At the PET-OMAD-S (machine-learned potential) level, TaNbW2C2N2 (Pmm2) (1 + 1 superlattice) shows a bulk modulus of 337 GPa.
At the MS2 level, Al₂SbAs (P-4m2) (periodic 1/1 multilayer) shows a bulk modulus of 66 GPa.
At the PET-OMAD-S (machine-learned potential) level, Pd₂SiGe (P2₁/c) (periodic 2/2 multilayer) shows a bulk modulus of 146 GPa.
At the MACE-MPA-0 (machine-learned potential) level, Hf₂Ti₂CN (I-4m2) (periodic 1/1 multilayer) shows a bulk modulus of 171 GPa.
According to PET-OMat-S (machine-learned potential), EuSrAgAuAs2 (P3m1) (1 + 1 superlattice) has a bulk modulus of 53 GPa.
According to PBE+D3(BJ), GeSSe (P3m1) has a bulk modulus of 39 GPa.
According to Stillinger-Weber (force field), Cd₂Hg₂Zn₂Se₃S₃ (Pc) (periodic 2/2 multilayer) has a bulk modulus of 65 GPa.
According to GFN1-xTB (tight binding), Sn2Si3Ge3 (P21) (2 + 2 superlattice) has a bulk modulus of 74 GPa.
According to DFT-PBEsol, H₂Cd₂O₂BrCl (P3m1) (periodic 1/1 multilayer) has a bulk modulus of 41 GPa.
At the MACE-MPA-0+D3(BJ) (machine-learned potential) level, MgZnCd₂Se₄ (Pm) (periodic 1/1 multilayer) shows a bulk modulus of 49 GPa.
At the PET-OMAD-S (machine-learned potential) level, Hf₄CN (I-4m2) shows a bulk modulus of 163 GPa.
At the MACE-MPA-0 (machine-learned potential) level, NbVO₄ (Pmn2₁) (periodic 2/2 multilayer) shows a bulk modulus of 144 GPa.
At the DFT-PBE level, InGaSb₂ (P-4m2) (periodic 2/2 multilayer) shows a bulk modulus of 40 GPa.
At the PET-OMat-S (machine-learned potential) level, MnFeCoNi (Pmmn) (periodic 1/1 multilayer) shows a bulk modulus of 153 GPa.
At the PET-OMat-S (machine-learned potential) level, SnGe₃Te₂Se₂ (R3m) (periodic 2/2 multilayer) shows a bulk modulus of 31 GPa.
At the MACE-MPA-0 (machine-learned potential) level, Mg₃AsP (P-3m1) (periodic 2/2 multilayer) shows a bulk modulus of 59 GPa.